Calculated properties

| crystal | symmetry | system | theory | remark | result | lab value |
|---|---|---|---|---|---|---|
| Cs3Ag2O4 | Cmcm, no. 63 | compare: mixture | LDA against the same mixture | - | LDA decomposition energy (compound minus competing-phase mixture) -39 meV per atom | - |
| CeCrOsO6 | P-31c | - | r²SCAN+U | - | magnetization M 0.00 Bohr magnetons per atom | - |
| ZrMn2 | P6_3/mmc, no. 194 | - | r2SCAN meta-GGA | - | mass per unit volume 6.70 g/cm3; ΔE vs. competing phases -75 meV per atom; crystal binding energy relative to isolated atoms 4.22 eV/atom; electronic DOS g(E_F) 0.49 per eV per atom | - |
| Sc2Hf5O13 | P1 | - | r2SCAN meta-GGA | - | mean atomic volume 11.3 Å³/atom | - |
| Y2Te3 | C2/m, no. 12 | - | HISS | - | HISS-predicted energy gap 0.49 eV; offset of the lowest direct gap above the band gap calculated with HISS 0.00 eV | - |
| SrNi4Sn2 | I4/mcm, no. 140 | - | r²SCAN+rVV10 | - | mass per unit volume 7.94 g/cm3; ΔE vs. competing phases 19 meV per atom; crystal binding energy relative to isolated atoms 4.38 eV/atom; electronic DOS g(E_F) 0.65 per eV per atom | - |
| Na2SiN2 | Ibam | - | r2SCAN meta-GGA | - | optical dielectric constant calculated with r2SCAN 3.43 | - |
| LaGaO3 | Imma, no. 74 | - | r2SCAN meta-GGA | - | mass per unit volume 7.23 g/cm3; ΔE vs. competing phases -15 meV per atom; crystal binding energy relative to isolated atoms 6.02 eV/atom | LaGaO3 (perovskite, Pnma): density = 7.208 g/cm³ (from unit-cell volume) |
| KFe2F6 | P4/nmm, no. 129 | - | r²SCAN+U | - | mean atomic volume 14.3 Å³/atom | - |
| SbF5 | P6_3/mmc, no. 194 | - | r²SCAN+rVV10 | - | mass per unit volume 3.83 g/cm3; crystal binding energy relative to isolated atoms 3.54 eV/atom | - |
| HfSnN2 | P3m1, no. 156 | - | a learned potential, which relaxed it where DFT didn't | - | MLIP-relaxed volume 16.36 Å³/atom; MLIP formation energy of the MLIP-relaxed structure -0.703 eV/atom; energy above hull after MLIP-only relaxation 347 meV per atom | - |
| EuRuGa2 | Cmcm, no. 63 | - | r2SCAN meta-GGA | - | mean atomic volume 19.7 Å³/atom | - |
| KH | Fm-3m | - | DFT (PBE) | - | magnetization M 0.00 Bohr magnetons per atom | - |
| L10 NiPd | P4/mmm | - | r2SCAN meta-GGA | - | max. atomic moment 0.96 μB; saturation magnetization 0.55 T; abs(P(E_F)) 80 %; magnetic energy difference ΔE = E_other − E_FM (lowest-energy other order) 59 meV per magnetic atom | - |
| tetragonal Mn2PtGa | - | - | DFT (PBE) | - | magnetization M 0.21 Bohr magnetons per atom | - |
| body-centered cubic TeF6 | - | - | r2SCAN meta-GGA | - | mean atomic volume 19.1 Å³/atom | - |
| Hf4Ti2SbAs2 | I-4m2, no. 119 | - | r2SCAN meta-GGA | the magnetic order is undecided | magnetization M 0.00 Bohr magnetons per atom | - |
| Cs2SnSe3 | C2/m, no. 12 | - | r²SCAN+rVV10 | - | ΔE_f -1.11 eV/atom | - |
| PrMn2Sb3O12 | P2 | - | r2SCAN meta-GGA | - | ΔE_f -1.99 eV/atom | - |
| Ta4CoIr | I422 | (211) surface, no spin | r2SCAN meta-GGA | - | specific surface energy 2.67 J m-2 | - |
| Y2Th4Ni2Zn | Immm, no. 71 | - | r²SCAN+rVV10 | - | mass per unit volume 9.41 g/cm3; ΔE vs. competing phases 103 meV per atom; crystal binding energy relative to isolated atoms 5.24 eV/atom; electronic DOS g(E_F) 1.00 per eV per atom | - |
| cubic Laves phase LaRh2 | - | - | r2SCAN meta-GGA | - | ΔE_f -0.73 eV/atom | - |
| CsMn2Be2As3 | P4mm | - | r2SCAN meta-GGA | - | magnetization M 0.00 Bohr magnetons per atom | - |
| AgTcCl6 | R-3, no. 148 | - | r²SCAN+rVV10 | - | max. atomic moment 1.62 μB; saturation magnetization 0.13 T; abs(P(E_F)) 100 %; magnetic energy difference ΔE = E_other − E_FM (lowest-energy other order) 12 meV per magnetic atom | - |